{"compound": "In3GaS4", "space_group": "Cm", "method": "r²SCAN", "electronic permittivity by r2SCAN": 5.82}
{"compound": "tetragonal O4RuV", "space_group": "#109", "method": "r²SCAN", "remark": "the magnetic order is undecided", "largest atomic moment [μB]": 0.92, "magnetisation [T]": 0.19, "size of the spin polarisation at Fermi level [%]": 96, "lead of parallel spins over the best other order [meV per magnetic atom]": -15}
{"compound": "trigonal I2Tl", "space_group": "#164", "method": "r2SCAN+rVV10", "formation energy [eV per atom]": -0.38}
{"compound": "Cs2PtAt6", "space_group": "Fm-3m", "method": "r2SCAN+rVV10", "density [g/cm³]": 7.37, "energy above competing phases [meV/atom]": -42}
{"compound": "monoclinic GeLi4O4", "space_group": "#5", "method": "r2SCAN+rVV10", "net magnetic moment [μB per atom]": 0.00}
{"compound": "rhombohedral Ba2BiLaO6", "space_group": "#148", "method": "HSE06", "calculated least direct gap [eV]": 3.99, "density [g/cm³]": 7.07, "energy above competing phases [meV/atom]": -71, "measured": "Ba2BiLaO6 (monoclinic double perovskite, C2/m): optical gap 1.77 eV (powder, diffuse reflectance)"}
{"compound": "La3Nd2Sb3", "space_group": "P63/mcm", "method": "PBE", "formation energy [eV per atom]": -0.99}
{"compound": "monoclinic AgBI4", "space_group": "#9", "method": "HSE06", "calculated least direct gap [eV]": 3.50}
{"compound": "Heusler Ru2SnTi", "space_group": "#225", "system": "temperature: 300", "method": "a constant relaxation time in r2SCAN with spin-orbit coupling", "Seebeck coefficient without doping at 300 K [μV/K]": 157}
{"compound": "rhombohedral B12Nb5", "space_group": "#166", "system": "no spin", "method": "r²SCAN", "formation energy [eV per atom]": -0.72}
{"compound": "rhombohedral Br3InV", "space_group": "#167", "method": "r2SCAN+U+rVV10", "density [g/cm³]": 4.80, "energy above competing phases [meV/atom]": 75}
{"compound": "monoclinic Co3FeNiSe5", "space_group": "#5", "method": "r²SCAN", "density [g/cm³]": 5.46, "cohesive energy [eV/atom]": 3.90, "states at Fermi level [per eV per atom]": 0.195}
{"compound": "Ti2B2Sb", "space_group": "P-6m2", "method": "PBE", "bulk modulus [GPa]": 158}
{"compound": "orthorhombic GeOsW", "space_group": "#62", "method": "r²SCAN", "formation energy [eV per atom]": 0.27}
{"compound": "trigonal ILuMoO7", "space_group": "#143", "method": "r2SCAN+D4", "volume [Å³ per atom]": 15.2}
{"compound": "orthorhombic Ca5Ni2O8", "space_group": "#71", "method": "r2SCAN+U", "net magnetic moment [μB per atom]": 0.00}